DFT results

Compound & Space group & Functional & Result \\
\hline
Al$_5$Co$_6$Sc & Cmmm, orthorhombic & DFT (r2SCAN) & bulk modulus 157 GPa \\
C$_6$H$_{10}$N$_{20}$O$_6$ & P$\bar{1}$, triclinic & r2SCAN+rVV10 & effective mass of holes at an angle of 6° to [1$\bar{1}$0] 4.3 mₑ; hole effective mass m$_h$* at 9° from the (001) normal 29 mₑ \\